compound & symmetry & case & functional & remark & calculated E$_{gap}$ [eV] & lab value \\
\hline
trigonal InBN$_{2}$ & P3m1 & on the lattice of GaBN2 & GW (G0W0 from PBE) & - & 2.59 & - \\
CsGaS2-mC16 & C2/c & +0.5% uniaxial strain along [010] & HSE06@PBE & - & 4.03 & - \\
orthorhombic TaW$_{7}$N$_{8}$ & Fmm2 & on the lattice of TaNb7N8 & GGA-PBEsol & - & 0.00 & - \\
tetragonal ordered MgS$_{0.5}$Te$_{0.5}$ & P$\bar{4}$m2 & - & LDA+U & - & 1.58 & - \\
monoclinic ordered Zr$_{0.25}$Ti$_{0.75}$O$_{2}$ & C2/m & at 3 GPa & r2SCANh & - & 3.24 & - \\
orthorhombic In$_{2}$GaP$_{3}$ & Imm2 & - & HSE06 & - & 1.53 & - \\
TiGeC2 & P63mc & at 6 GPa & AM05 & - & 1.17 & - \\
cubic BaTiO3 & Pm-3m & +3% biaxial strain in the (110) plane, other dimensions held & GW (G0W0 from PBE) & - & 2.71 & unstrained BaTiO3 (Pm-3m): band gap = 3.41 eV (thermal gap from high-temperature equilibrium conductivity (above 600 C), conductivity minimum vs PO2) \\
tetragonal Hf$_{4}$TiWSi$_{2}$O$_{16}$ & P$\bar{4}$m2 & - & GGA-PBE & - & 0.00 & - \\
hexagonal InGaBiBr & P6$_{3}$mc & - & vdW-DF-cx & doubtful: the gap is so narrow that the bands may be crossed or inverted & 0.10 & - \\
Hg5S4Te & I-4m2 & - & HSE06 & - & 0.00 & - \\
tetragonal KBiAlTaO$_{6}$ & P4mm & - & HSE06@PBE & - & 3.95 & - \\